First-principles data

## free-standing (001) slab of polar orthorhombic (Pca21) Hf0.5Zr0.5O2 with 6 cation layers, polar along c, alternating Hf/Zr cation planes, 26 Å² surface cell with 2 H2O added per face, faces named after the polarization direction as cut
one-shot HSE06 on r²SCAN+rVV10 orbitals and geometries results
remark: the same calculation in r2SCAN+rVV10 missed its lab check; the film left that phase as it relaxed, and what it became depends on the search; rough, as the bare film leaves this phase
energy change from the bare film (per H2O taken up, negative if favorable): -1.208 eV

## freestanding (110)-oriented tetragonal HfO2 (P42/nmc) thin film with a thickness of 8 cation layers, orientation given for a 3.6 × 3.6 × 5.2 Å bulk cell, top and bottom each with 2 × (O exchanged for 2 F) per 26 Å²
PBEsol on r²SCAN+rVV10 geometries results
remark: not checked against measurements; the bare film is only metastable; it may have no barrier to the lower form; only metastable
energy change from the bare film (per O replaced by 2 F, taking up HF and giving off H2O, negative if favorable): -2.566 eV

## free-standing (011) slab of polar orthorhombic (Pca21) ZrO2 with 8 cation layers, polarization along c, 1 F⁻ adsorbed on the positive surface and 1 H⁺ on the negative surface per 38 Å² cell
r²SCAN on r²SCAN+rVV10 geometries results
remark: not checked against measurements; the bare film is only metastable
energy change from the bare film (per pair of charges put on the faces, taking up HF, negative if favorable): -3.279 eV